Relaxed structures from a DFT study of the etch step *AlCl + HCl(g) → *AlCl-Cl + H (on 1 O) (HCl splitting its H-Cl bond; once the site has reacted with 1 HCl) on bare α-Al2O3(1-102)

They can include metastable forms, forms that only their symmetry keeps from distorting, and reference structures, such as a clean host or a free molecule. Many lattices were held, and may come from another functional. Learned potentials proposed many of the starting structures, and made any amorphous part.

A slab (60 Al, 2 Cl, 2 H and 90 O atoms), relaxed in r2SCAN+rVV10 with the first 50 atoms held:
154
Lattice="10.7983 0 0 0.6738 11.2722 0 0 0 25" pbc="T T F"
O 1.942 0.214 6
O 6.597 0.615 6
O 8.556 2.468 6
O 2.412 2.869 6
O 4.371 4.723 6
O 9.026 5.123 6
O 10.985 6.977 6
O 4.841 7.378 6
O 6.8 9.231 6
O 0.657 9.632 6
Al 8.32 0.701 6.405
Al 1.066 1.7 6.405
Al 4.136 2.955 6.405
Al 7.68 3.955 6.405
Al 10.75 5.21 6.405
Al 3.495 6.209 6.405
Al 6.565 7.464 6.405
Al 10.109 8.464 6.405
Al 2.38 9.719 6.405
Al 5.924 10.718 6.405
O 10.227 0.906 6.92
O 4.373 1.151 6.92
O 6.042 3.16 6.92
O 10.987 3.405 6.92
O 1.858 5.415 6.92
O 6.802 5.66 6.92
O 8.472 7.669 6.92
O 2.617 7.914 6.92
O 4.287 9.924 6.92
O 9.231 10.169 6.92
Al 2.884 0.315 7.686
Al 6.163 1.457 7.686
Al 9.498 2.569 7.686
Al 1.979 3.712 7.686
Al 5.314 4.824 7.686
Al 8.592 5.966 7.686
Al 1.129 7.078 7.686
Al 4.408 8.221 7.686
Al 7.743 9.333 7.686
Al 11.021 10.475 7.686
O 7.975 1.323 8.135
O 1.775 1.754 8.135
O 3.791 3.577 8.135
O 8.389 4.008 8.135
O 10.404 5.831 8.135
O 4.204 6.263 8.135
O 6.22 8.086 8.135
O 10.818 8.517 8.135
O 2.035 10.34 8.135
O 6.633 10.772 8.135
O 5.488 1.724 9.406
O 10.093 2.151 9.414
O 1.302 3.977 9.414
O 5.907 4.408 9.41
O 7.915 6.237 9.412
O 1.73 6.66 9.411
O 3.733 8.486 9.415
O 8.336 8.919 9.412
O 10.345 10.742 9.412
O 4.148 11.17 9.408
Al 8.595 0.927 9.802
Al 1.108 2.054 9.803
Al 4.414 3.186 9.802
Al 7.712 4.308 9.805
Al 11.023 5.436 9.805
Al 3.541 6.558 9.808
Al 6.832 7.694 9.805
Al 10.149 8.815 9.803
Al 2.656 9.946 9.805
Al 5.953 11.07 9.794
O 7.093 0.1 10.499
O 1.232 0.346 10.495
O 2.913 2.352 10.498
O 7.846 2.596 10.498
O 9.523 4.603 10.494
O 3.668 4.851 10.508
O 5.341 6.856 10.508
O 10.28 7.109 10.491
O 1.157 9.114 10.495
O 6.087 9.367 10.5
Al 3.023 0.644 11.197
Al 6.357 1.76 11.179
Al 9.658 2.897 11.187
Al 2.166 4.015 11.195
Al 5.461 5.158 11.221
Al 8.778 6.282 11.176
Al 1.302 7.405 11.181
Al 4.584 8.53 11.198
Al 7.893 9.664 11.187
Al 11.21 10.784 11.186
O 4.84 0.555 11.552
O 9.45 0.966 11.578
O 0.673 2.784 11.587
O 5.287 3.218 11.566
O 7.273 5.059 11.576
O 1.09 5.476 11.573
O 3.107 7.295 11.588
O 7.697 7.746 11.573
O 9.704 9.561 11.578
O 3.518 9.992 11.582
O 8.956 3.182 12.842
O 9.393 5.895 12.837
O 0.627 7.698 12.845
O 2.399 0.918 12.879
O 6.942 1.327 12.893
O 2.805 3.627 12.865
O 4.79 5.396 12.931
O 5.217 8.128 12.857
O 7.213 9.992 12.865
O 1.016 10.395 12.857
Al 5.379 0.146 13.242
Al 8.778 1.235 13.3
Al 1.29 2.301 13.308
Al 4.623 3.517 13.263
Al 7.866 4.653 13.299
Al 0.388 5.77 13.282
Al 3.732 6.858 13.331
Al 7.007 7.981 13.29
Al 10.328 9.135 13.286
Al 2.859 10.313 13.332
O 0.509 4.05 14.026
O 8.82 8.312 14.044
O 10.555 1.538 14.067
O 4.763 1.813 14.078
O 6.357 3.819 14.057
O 2.207 6.042 14.073
O 7.177 6.32 14.053
O 2.963 8.568 14.071
O 4.657 10.558 14.083
O 9.55 10.81 14.078
Al 2.304 4.247 14.526
Al 7.98 9.935 14.542
Al 6.619 2.086 14.562
Al 9.688 3.242 14.562
Al 9.046 6.496 14.59
Al 1.339 7.763 14.58
Al 4.854 8.759 14.594
Al 0.667 11.001 14.59
Al 3.11 0.979 14.903
O 8.828 4.726 14.943
Al 5.665 5.561 14.892
O 8.329 2.072 14.974
O 2.165 2.505 14.983
O 10.776 6.592 14.969
O 4.619 7 14.982
O 6.595 8.857 14.986
O 11.225 9.234 14.974
O 2.373 11.094 14.996
O 6.428 0.206 15.107
O 4.062 4.322 15.097
H 5.744 0.11 15.817
H 4.233 3.766 15.874
Cl 4.109 0.826 16.89
Cl 6.287 5.089 16.921

A slab (60 Al, 2 Cl, 2 H and 90 O atoms), relaxed in r2SCAN+rVV10 with the first 50 atoms held:
154
Lattice="10.7983 0 0 0.6738 11.2722 0 0 0 25" pbc="T T F"
O 1.942 0.214 6
O 6.597 0.615 6
O 8.556 2.468 6
O 2.412 2.869 6
O 4.371 4.723 6
O 9.026 5.123 6
O 10.985 6.977 6
O 4.841 7.378 6
O 6.8 9.231 6
O 0.657 9.632 6
Al 8.32 0.701 6.405
Al 1.066 1.7 6.405
Al 4.136 2.955 6.405
Al 7.68 3.955 6.405
Al 10.75 5.21 6.405
Al 3.495 6.209 6.405
Al 6.565 7.464 6.405
Al 10.109 8.464 6.405
Al 2.38 9.719 6.405
Al 5.924 10.718 6.405
O 10.227 0.906 6.92
O 4.373 1.151 6.92
O 6.042 3.16 6.92
O 10.987 3.405 6.92
O 1.858 5.415 6.92
O 6.802 5.66 6.92
O 8.472 7.669 6.92
O 2.617 7.914 6.92
O 4.287 9.924 6.92
O 9.231 10.169 6.92
Al 2.884 0.315 7.686
Al 6.163 1.457 7.686
Al 9.498 2.569 7.686
Al 1.979 3.712 7.686
Al 5.314 4.824 7.686
Al 8.592 5.966 7.686
Al 1.129 7.078 7.686
Al 4.408 8.221 7.686
Al 7.743 9.333 7.686
Al 11.021 10.475 7.686
O 7.975 1.323 8.135
O 1.775 1.754 8.135
O 3.791 3.577 8.135
O 8.389 4.008 8.135
O 10.404 5.831 8.135
O 4.204 6.263 8.135
O 6.22 8.086 8.135
O 10.818 8.517 8.135
O 2.035 10.34 8.135
O 6.633 10.772 8.135
O 5.49 1.72 9.404
O 10.095 2.152 9.414
O 1.301 3.978 9.414
O 5.912 4.405 9.408
O 7.915 6.238 9.415
O 1.725 6.661 9.41
O 3.733 8.488 9.413
O 8.338 8.918 9.414
O 10.347 10.742 9.413
O 4.147 11.168 9.407
Al 8.601 0.924 9.802
Al 1.109 2.05 9.804
Al 4.411 3.175 9.794
Al 7.721 4.306 9.805
Al 11.021 5.441 9.806
Al 3.537 6.566 9.808
Al 6.83 7.698 9.807
Al 10.151 8.822 9.805
Al 2.658 9.945 9.807
Al 5.951 11.065 9.793
O 7.098 0.095 10.5
O 1.232 0.346 10.496
O 2.914 2.35 10.499
O 7.85 2.595 10.502
O 9.52 4.605 10.498
O 3.669 4.848 10.5
O 5.338 6.852 10.493
O 10.278 7.113 10.496
O 1.157 9.117 10.498
O 6.088 9.366 10.498
Al 3.018 0.636 11.204
Al 6.366 1.743 11.177
Al 9.661 2.895 11.188
Al 2.159 4.021 11.184
Al 5.462 5.158 11.182
Al 8.773 6.297 11.179
Al 1.298 7.41 11.187
Al 4.586 8.534 11.208
Al 7.895 9.656 11.194
Al 11.219 10.784 11.201
O 4.843 0.547 11.547
O 5.297 3.212 11.55
O 9.456 0.97 11.584
O 0.673 2.787 11.588
O 7.269 5.057 11.582
O 1.088 5.48 11.574
O 3.096 7.302 11.579
O 7.686 7.748 11.584
O 9.709 9.565 11.583
O 3.521 9.995 11.592
O 9.395 5.889 12.841
O 2.401 0.924 12.88
O 6.954 1.33 12.891
O 8.963 3.191 12.85
O 2.798 3.636 12.853
O 4.768 5.387 12.894
O 0.631 7.696 12.857
O 5.185 8.107 12.851
O 7.205 9.988 12.867
O 1.029 10.396 12.871
Al 5.355 0.113 13.24
Al 4.586 3.457 13.2
Al 8.781 1.236 13.308
Al 1.289 2.3 13.311
Al 7.904 4.657 13.287
Al 0.406 5.784 13.289
Al 3.729 6.976 13.341
Al 6.927 8.017 13.307
Al 10.339 9.14 13.295
Al 2.901 10.299 13.375
O 4.774 1.813 14.009
O 0.506 4.065 14.034
O 7.166 6.313 14.042
O 8.831 8.31 14.037
O 10.547 1.552 14.08
O 6.357 3.844 14.093
O 2.224 6.049 14.08
O 2.955 8.554 14.103
O 4.657 10.589 14.142
O 9.549 10.817 14.082
Al 2.318 4.265 14.524
Al 5.584 5.528 14.536
Al 7.989 9.921 14.543
Al 6.601 2.063 14.553
Al 9.69 3.253 14.573
Al 9.056 6.524 14.571
Al 1.342 7.776 14.616
Al 0.678 11.007 14.601
Al 3.124 0.989 14.913
O 8.312 2.094 14.98
O 2.173 2.524 14.963
O 8.81 4.745 14.97
O 10.779 6.595 14.979
O 4.663 6.925 14.989
Al 4.81 8.777 15.036
O 6.623 8.836 14.988
O 11.219 9.246 14.986
O 2.374 11.133 15.013
O 6.429 0.197 15.105
O 4.106 4.301 15.115
H 5.779 0.094 15.833
H 4.231 3.59 15.778
Cl 4.279 1.412 16.834
Cl 4.202 9.233 17.044

A slab (60 Al, 2 Cl, 2 H and 90 O atoms), relaxed in r2SCAN+rVV10 with the first 50 atoms held:
154
Lattice="10.7983 0 0 0.6738 11.2722 0 0 0 25" pbc="T T F"
O 1.942 0.214 6
O 6.597 0.615 6
O 8.556 2.468 6
O 2.412 2.869 6
O 4.371 4.723 6
O 9.026 5.123 6
O 10.985 6.977 6
O 4.841 7.378 6
O 6.8 9.231 6
O 0.657 9.632 6
Al 8.32 0.701 6.405
Al 1.066 1.7 6.405
Al 4.136 2.955 6.405
Al 7.68 3.955 6.405
Al 10.75 5.21 6.405
Al 3.495 6.209 6.405
Al 6.565 7.464 6.405
Al 10.109 8.464 6.405
Al 2.38 9.719 6.405
Al 5.924 10.718 6.405
O 10.227 0.906 6.92
O 4.373 1.151 6.92
O 6.042 3.16 6.92
O 10.987 3.405 6.92
O 1.858 5.415 6.92
O 6.802 5.66 6.92
O 8.472 7.669 6.92
O 2.617 7.914 6.92
O 4.287 9.924 6.92
O 9.231 10.169 6.92
Al 2.884 0.315 7.686
Al 6.163 1.457 7.686
Al 9.498 2.569 7.686
Al 1.979 3.712 7.686
Al 5.314 4.824 7.686
Al 8.592 5.966 7.686
Al 1.129 7.078 7.686
Al 4.408 8.221 7.686
Al 7.743 9.333 7.686
Al 11.021 10.475 7.686
O 7.975 1.323 8.135
O 1.775 1.754 8.135
O 3.791 3.577 8.135
O 8.389 4.008 8.135
O 10.404 5.831 8.135
O 4.204 6.263 8.135
O 6.22 8.086 8.135
O 10.818 8.517 8.135
O 2.035 10.34 8.135
O 6.633 10.772 8.135
O 5.491 1.721 9.406
O 10.091 2.152 9.416
O 1.302 3.978 9.412
O 5.909 4.405 9.41
O 7.915 6.236 9.412
O 1.728 6.658 9.411
O 3.733 8.487 9.412
O 8.339 8.918 9.411
O 10.345 10.745 9.412
O 4.149 11.17 9.41
Al 8.593 0.927 9.805
Al 1.105 2.055 9.802
Al 4.416 3.175 9.795
Al 7.717 4.306 9.805
Al 11.021 5.435 9.806
Al 3.539 6.567 9.808
Al 6.833 7.695 9.805
Al 10.152 8.816 9.804
Al 2.654 9.942 9.804
Al 5.958 11.074 9.799
O 7.096 0.1 10.508
O 1.23 0.349 10.494
O 2.914 2.354 10.497
O 7.843 2.595 10.508
O 9.521 4.601 10.495
O 3.672 4.851 10.501
O 5.34 6.855 10.497
O 10.281 7.107 10.495
O 1.156 9.113 10.492
O 6.09 9.368 10.498
Al 3.026 0.639 11.187
Al 6.364 1.75 11.21
Al 9.653 2.891 11.191
Al 2.172 4.02 11.187
Al 5.461 5.159 11.19
Al 8.776 6.286 11.18
Al 1.301 7.404 11.182
Al 4.593 8.533 11.207
Al 7.899 9.657 11.187
Al 11.207 10.79 11.189
O 4.843 0.556 11.557
O 9.442 0.971 11.59
O 0.669 2.797 11.583
O 5.288 3.214 11.56
O 7.271 5.056 11.576
O 1.095 5.473 11.576
O 3.099 7.306 11.583
O 7.69 7.742 11.576
O 9.712 9.558 11.573
O 3.513 9.992 11.58
O 9.405 5.875 12.837
O 1.03 10.38 12.848
O 2.379 0.953 12.853
O 6.91 1.345 12.948
O 8.964 3.186 12.852
O 2.81 3.631 12.865
O 4.771 5.411 12.895
O 0.638 7.688 12.854
O 5.185 8.12 12.863
O 7.227 9.985 12.856
Al 4.621 3.454 13.235
Al 5.422 0.146 13.256
Al 8.728 1.251 13.326
Al 1.252 2.342 13.3
Al 7.89 4.635 13.285
Al 0.414 5.768 13.29
Al 3.732 6.964 13.346
Al 6.945 8.009 13.289
Al 10.346 9.132 13.278
Al 2.873 10.23 13.332
O 0.526 4.043 14.049
O 7.174 6.312 14.034
O 8.853 8.297 14.02
O 10.56 1.548 14.07
O 4.72 1.788 14.084
O 6.351 3.847 14.059
O 2.226 6.041 14.087
O 2.956 8.539 14.111
O 4.657 10.594 14.052
O 9.56 10.812 14.069
Al 2.349 4.252 14.541
Al 5.59 5.542 14.545
Al 8.016 9.904 14.524
Al 3.076 0.973 14.609
Al 9.684 3.239 14.585
Al 9.057 6.508 14.56
Al 1.334 7.762 14.61
Al 0.675 11.011 14.573
Al 6.575 2.118 14.839
O 8.345 2.071 14.984
O 2.214 2.495 14.99
O 8.81 4.735 14.964
O 10.781 6.581 14.977
O 4.673 6.953 15.011
Al 4.85 8.801 14.969
O 6.654 8.816 14.959
O 11.23 9.244 14.975
O 2.388 11.109 14.956
O 6.417 0.137 15.122
O 4.122 4.341 15.097
H 4.393 3.705 15.807
H 6.48 11.167 15.843
Cl 5.776 2.58 16.866
Cl 4.467 9.639 16.945
